DFT results

cyclo-CCHCHCHCHCH adsorption structure on Ir(100) by optB88-vdW//rev-vdW-DF2 (remark: the same calculation in rev-vdW-DF2 missed its lab check) => formation energy (reference species: CH$_{4}$(g), H$_{2}$(g)) 4.69 eV